Within transition-state theory on optB88-vdW//r2SCAN+rVV10 (no better than guessing on published processes), the initial uptake of bis(ethylcyclopentadienyl)ruthenium with no inhibitor on bare Ru(10-10) versus methylated amorphous SiO2 (a model of SiOCH), with 2.8 Si-CH3 and 1.4 OH per nm² (precursor at 10 Pa) (remark: r2SCAN+rVV10 missed its lab check on sticking probabilities; first steps on ideal surfaces, not a film's selectivity; one patch of a glass that a learned potential made; the limits are for a further step that takes 1 s or no time; the slab may have a lower form; this approach missed its lab check on selectivity; uptake on Ru(10-10) may be too high; uptake on SiOCH may be too high) is found to have a lower estimate of log10 of the relative uptake rate, Ru(101̄0) vs. SiOCH, at T = 150 °C of 14.4 and an upper limit of the log10 uptake-rate ratio Ru(101̄0)/SiOCH at 150 °C of 18.1.